Simulation summary

isolated neutral I–Ir atom pair, classical trajectories on the repulsive branch of the lowest potential curve found, at the stated c.m. energy by scalar-relativistic Hartree-Fock (remark: not checked against measurements) → transport cross section at 100 eV 5.84 Å², transport cross section at 300 eV 3.86 Å², transport cross section at 1000 eV 2.22 Å², transport cross section at 3000 eV 1.25 Å²
single gas-phase pair of neutral In atoms, classical trajectories on the repulsive branch of the lowest potential curve found, at the stated c.m. energy by scalar-relativistic ωB97M-V (remark: not checked against measurements) → transport cross section at 100 eV 5.46 Å², transport cross section at 300 eV 3.57 Å², transport cross section at 1000 eV 1.99 Å², transport cross section at 3000 eV 1.09 Å²